compound  space group  system  method  remark  result
In2GaAl3As6  P3m1  neutral As vacancy (site 2 of 6), 36-atom cell  DD-RSH-CAM  -  theoretical widest gap near the Fermi level 0.324 eV; theoretical gap between filled and empty levels 0.000 eV; largest spin moment on one atom 0.082 μB
Cu2Gd  Fd-3m  -  DFT-PBEsol  -  density of states within about 0.4 eV of the Fermi level 1.075 states/eV per atom; spin polarisation near the Fermi level -22.81 %; largest spin moment on one atom 6.874 μB
ordered Cd0.5Hg0.5S  Pna21  (100) surface plane, 14.3 Å film  r2SCAN+D3(BJ)-ATM+SOC  doubtful: it includes the strain energy of another functional's geometry  surface energy 0.40 J/m2
CoMo5Ru8  Cm  W_Mo (next to 8 Mo and 4 Ru), 1 in 15  hybrid DFT (HSE06)  -  density of states within about 0.4 eV of the Fermi level 0.739 states/eV per atom
Se6TiV2  -  Ti_V (q = 0) in a sheet, 27-atom cell  WC  -  work function 5.43 eV
BaCaMnTe3  Cmcm  Bi_Te (6-fold site), 1 in 18  TM  not the ground state; doubtful  net spin moment of the cell 1 μB; largest spin moment on one atom 4.200 μB
PdTiZn2  F-43m  -  DFT (r2SCAN)  -  lattice constant a 6.143 Å
Cs2NaVI6  P-3m1  neutral Cs vacancy, 30-atom cell  hybrid DFT (HSE06)  -  net spin moment of the cell 5.29 μB; largest spin moment on one atom 2.051 μB
GaMg2  P-62m  Sn_Mg (13-fold site), 1 in 18  DFT (r2SCAN)  doubtful  density of states within about 0.4 eV of the Fermi level 0.309 states/eV per atom
Zr8C4O  P-4m2  -  DFT (r2SCAN)  -  lattice constant a 4.633 Å; lattice constant c 9.598 Å
calcium titanate-type magnesium aluminate  -  Pb_Mg, 1 in 6  TASK  -  theoretical widest gap near the Fermi level 5.343 eV; theoretical gap between filled and empty levels 5.343 eV
MoSi2-type AlAu2  -  -  DFT (LDA)  -  density of states within about 0.4 eV of the Fermi level 0.244 states/eV per atom